RPBE run on SnCr₃O₈ [C2/m, No. 12] finished: density of states N(E) averaged over approximately E_F ± 0.4 eV = 0.296 states/eV per atom, spin polarization near the Fermi level = 99.85 %, maximum spin magnetic moment on a single atom = 2.000 Bohr magnetons
DFT (r2SCAN) run on SnCoRu₂ [P4/mmm, No. 123] finished: density of states N(E) averaged over approximately E_F ± 0.4 eV = 0.655 states/eV per atom, spin polarization near the Fermi level = -42.72 %, maximum spin magnetic moment on a single atom = 2.400 Bohr magnetons
DFT (r2SCAN) run on AlNb₆SiC₄ [P6̄m2, No. 187], +3% [112̄0]/[11̄00] shear strain finished: density of states N(E) averaged over approximately E_F ± 0.4 eV = 0.360 states/eV per atom, E_strained − E_unstrained = 4.453 meV per atom, tangential stress = 3.563 GPa
DFT-LDA run on Mo₂GeSi₃ [Aem2, No. 39] finished: density of states N(E) averaged over approximately E_F ± 0.4 eV = 0.139 states/eV per atom
r²SCAN+rVV10 run on CoFe [Fd-3m] finished: density of states N(E) averaged over approximately E_F ± 0.4 eV = 0.805 states/eV per atom, spin polarization near the Fermi level = -69.78 %, maximum spin magnetic moment on a single atom = 2.878 Bohr magnetons; vs experimental value: CoFe (ordered CsCl type, Pm-3m): ordered moment 3.05 μB (for Fe, approximate)
optB88-vdW run on Ge2Sc2Te5 [P-3m1], P-3m1 order with 14% unlike pairs finished: density of states N(E) averaged over approximately E_F ± 0.4 eV = 0.215 states/eV per atom
r²SCAN+rVV10 run on W₃NbS₈ [Pmm2, No. 25], -1.2% strain applied along the [001] axis finished: density of states N(E) averaged over approximately E_F ± 0.4 eV = 0.219 states/eV per atom
DFT (PBEsol) run on In3Al3N5P [P3m1], +2.4% biaxial strain in the (0001) plane, other dimensions held finished: density of states N(E) averaged over approximately E_F ± 0.4 eV = 0.131 states/eV per atom, mean in-plane normal stress in the tension-positive convention = 5.559 GPa